Computed values

Task: estimate the r²SCAN result for monoclinic Sc3Cu4Ga7 [C2/m, no. 12].
Answer: average QTAIM atomic volume of Sc 11.6 Å³, average QTAIM atomic volume of Cu 15.3 Å³ and average QTAIM atomic volume of Ga 17.6 Å³